Simulation summary

HfCuSiP [P4/nmm, tetragonal]; PBEsol; softest optical mode frequency at q = 0 (negative if unstable): 94.10 1/cm; phonon-induced electrical resistivity parallel to the basal plane at 300 K: 11.25 μΩ-cm; c-axis resistivity due to electron-phonon scattering at 300 K: 35.98 μΩ-cm; electron-phonon interaction constant lambda: 0.155; mean free path of electrons at 300 K: 21.38 nm
RuAl$_2$ [I4/mmm, tetragonal]; PET-OMAD-S (machine-learned potential); softest optical mode frequency at q = 0 (negative if unstable): 235.5 1/cm